Calculated properties

DFT-r2SCAN gives SnZnZrAg (space group Pmmm, no. 47) a room-temperature resistivity of 15.8 uOhm cm. PBEsol+SOC predicts that SrAl2S4 (space group I422) (on the lattice of BaAl2S4) has a lowest Γ-point phonon frequency excluding acoustic modes (imaginary reported as negative) of 54.52 cm-1. DFT (LDA) predicts that Y₃SbBi₂ (space group P3̄m1, no. 164) (remark: doubtful: it includes the strain energy of another functional's geometry) has a ΔH_f of -1.07 eV per atom. DFT-r2SCAN predicts that BaIrF6 (space group R-3m) (remark: doubtful: the cells may be in different spin or electronic states, so their differences needn't come from the stated change) has a lowest Γ-point phonon frequency excluding acoustic modes (imaginary reported as negative) of -911.5 cm-1. B1WC predicts that HgMgTeSe (space group Cm, no. 8) has a calculated minimum direct band gap of 1.329 eV. QSGW gives zinc-blende ZnO (uniaxially strained by -2.4% along [001]) a calculated minimum direct band gap of 3.791 eV. Measurements on unstrained ZnO (zinc blende, F-43m) find a band gap of 3.27 eV. DFT-r2SCAN gives molybdenum (Mo) (space group Cccm, no. 66) an electronic DOS in a window of about ±0.2 eV centered on the Fermi energy of 1.029 states/eV per atom. DFT-HSE06 gives ordered Mg₀.₇₅Cd₀.₂₅S (space group R3̄m, no. 166) a calculated VBM–CBM gap of 2.86 eV. DFT-HSE06 predicts that Al₂BaSe₄ (space group Cccm, no. 66) has a calculated VBM–CBM gap of 4.04 eV. DFT-HSE06 predicts that Ni2C (space group I4/mcm) (at 8 GPa) has a calculated VBM–CBM gap of 0.00 eV. DFT-PBEsol gives LaYCN2O2 (space group P3m1) (at 10 GPa) a volume of 13.9 Å3/atom. rVV10 gives Nb₂ZrSi₂ (space group P4/mbm, no. 127) a ΔH_f of -0.66 eV per atom.